Computed values

At the r2SCAN level, BaRuCdH₆ (space group Cm, No. 8) shows a total (electronic + ionic) dielectric constant of 17.8.